DFT results

Within MACE-MPA-0 (machine-learned potential), Ti(Hf) in ordered Hf₀.₂₅Zr₀.₇₅S₀.₂₅Te₁.₇₅ (P3m1) (1 out of 4) (remark: doubtful: it includes the strain energy of another functional's geometry) is found to have a substitution energy of 0.40 eV. Within MACE-MPA-0 (machine-learned potential), a neutral V vacancy in Zr2V3Pt (P63/mmc) (36-atom cell, from the pure elements) is found to have a formation energy of 2.05 eV. the (112̄0) Ag₄CuIn surface (P3m1) (8.8 Å thin film) was studied in vdW-DF2, where its theoretical band gap equals 0.00 eV. Within PBEsol, LaZn₃In (C2/m) is found to have a lattice constant a of 6.170 Å, a lattice constant b of 10.74 Å and a lattice constant c of 6.153 Å.